DFT results

* bare Mo(110) versus amorphous HfO2 with 6.7 OH per nm², initial uptake of Mo(CO)6 with no inhibitor, precursor at 10 Pa: transition-state theory on r²SCAN+rVV10 (no better than guessing on published processes) (remark: this method missed its lab check on sticking probabilities; first steps on ideal surfaces, not a film's selectivity; one patch of a glass that a learned potential made; this approach missed its lab check on selectivity; uptake on Mo(110) may be too high) log10 of the Mo(110)/HfO2 uptake rate ratio at 150 °C 9.0, log10 of the Mo(110)/HfO2 uptake rate ratio at 250 °C 8.1, log10 of the Mo(110)/HfO2 uptake rate ratio at 350 °C 7.4